DFT results

AlN(0001), with NH2 on three in four of the top Al atoms and NH3 on the rest, C atom (bonded to 3 H and C; one of 3 alike) of intact adsorbed AlEt3, coverage 1.00 per nm²; HSE06 ΔSCF on r²SCAN+rVV10 geometries (remark: its lab check passed, but had no case like this; the slab has an unscreened polarization field; the slab's own field lowers the top's lines by roughly 0.55 eV against the substrate's); C 1s core-level binding energy (CLBE, from the surface's pre-adsorption vacuum level, aligned to one measured peak) 288.22 eV
bare W(110), C atom (in C2H6Al; bonded to 3 H and Al, and to W of the surface) of the adsorbed product of the step AlHMe2 → AlMe2* + H*, coverage 0.88 per nm²; RPBE ΔSCF on r²SCAN+rVV10 geometries (remark: its lab check passed, but had no case like this; the product may have lower forms); C 1s core-level binding energy relative to E_F (calibrated against one experimental peak) 283.45 eV